compound & system & method & remark & result \\
\hline
single Ni atom on freestanding 1H-NbS2 monolayer with one S vacancy in the top S layer & adsorption minimum, atom coming from beneath the sheet & rev-vdW-DF2 & the same calculation in r2SCAN+rVV10 missed its lab check & height above the sheet's mid-plane -1.82 Å \\
one Ne atom on free-standing monolayer 1H-MoS2 with O in place of one S of the upper face & in its physisorption well on the upper side & r2SCAN+rVV10 & - & height above the sheet's mid-plane 3.93 Å; lateral distance from the defect's centre 0.62 Å; Bader charge of Ne -0.01 e; shortest distance from the guest Ne to the sheet's O 2.91 Å; shortest distance from the guest Ne to the sheet's S 3.46 Å; shortest distance from the guest Ne to the sheet's Mo 4.09 Å \\
isolated sodium atom on a free-standing hexagonal BN monolayer with a single nitrogen vacancy & relaxed adsorption geometry, approach from above & r2SCAN+rVV10 & this method missed its lab check & height above the sheet's mid-plane 2.30 Å \\
single Ru atom on freestanding 1H-WSe2 monolayer with one Se vacancy in the top Se layer & adsorption minimum, atom coming from beneath the sheet & r2SCAN+rVV10 & this method missed its lab check & height above the sheet's mid-plane -2.75 Å \\